At the r2SCAN+SOC level, a (110)-oriented monoclinic La8Ag2Al surface (C2/m) (9.8 Å slab) (remark: doubtful: it includes the strain energy of another functional's geometry) shows an E_surf of 0.89 J/m2.
At the WC level, a (010)-oriented monoclinic FeSbSe surface (P21/c) (9.0 Å slab) (remark: doubtful: it includes the strain energy of another functional's geometry) shows an E_surf of 1.19 J/m2.
At the DFT-PBEsol level, the (110) surface of Ti3Cu2Ga (P4/mmm) (3.9 Å film) shows an E_surf of 1.86 J/m2.
According to hybrid DFT (HSE06), a (001)-oriented orthorhombic NbNi3 surface (Pmmn) (4.5 Å slab) (remark: doubtful: it includes the strain energy of another functional's geometry) has an E_surf of 2.73 J/m2.
According to hybrid DFT (HSE06), the (110) surface of PdAg4Sn (C2/m) (7.6 Å film) (remark: doubtful: it includes the strain energy of another functional's geometry) has an E_surf of 0.85 J/m2.
At the DFT-PBEsol level, a (10-10)-oriented trigonal Cu2FeAlO4 surface (P-3m1) (9.8 Å slab) (remark: doubtful: the run may have ended in a false, metastable or unconverged electronic or spin state) shows an E_surf of 0.87 J/m2.
According to DFT-PBEsol, a (100)-oriented triclinic SrCl4 surface (P-1) (15.3 Å slab) has an E_surf of 0.16 J/m2.
At the WC level, a (100)-oriented tetragonal CaAuZn3 surface (I4mm) (4.1 Å slab) (remark: doubtful: it includes the strain energy of another functional's geometry) shows an E_surf of 1.24 J/m2.
According to DFT (r2SCAN), a (010)-oriented monoclinic ZrTi4Ir surface (C2/m) (4.5 Å slab) has an E_surf of 1.89 J/m2.
According to SevenNet-0 (machine-learned potential), the (100) surface of CaCu2Al2 (I4/mmm) (6.2 Å film) has an E_surf of 0.94 J/m2.
At the r2SCAN+D3(BJ) level, a (11-20)-oriented trigonal CdZn2S2Te surface (P3m1) (6.1 Å slab) shows an E_surf of 0.51 J/m2.
According to DFT (r2SCAN), a (010)-oriented orthorhombic TbSeO3Cl surface (Pnma) (7.0 Å slab) has an E_surf of 0.43 J/m2.
According to MACE-MPA-0 (machine-learned potential), a (11-20)-oriented rhombohedral BaSrMgPd surface (R3m) (11.4 Å slab) has an E_surf of 0.37 J/m2.
At the DFT (LDA) level, a (100)-oriented tetragonal Ag8Sb surface (I4/mmm) (17.4 Å slab) (remark: doubtful: it includes the strain energy of another functional's geometry) shows an E_surf of 1.33 J/m2.
According to HSE12s, a (100)-oriented tetragonal Hf2RuSi2 surface (P4/mbm) (9.4 Å slab) (remark: doubtful: it includes the strain energy of another functional's geometry) has an E_surf of 2.56 J/m2.
According to r2SCAN+D3(BJ)-ATM, the (001) surface of Sc2MoO6 (P42/mnm) (18.5 Å film) has an E_surf of 1.59 J/m2.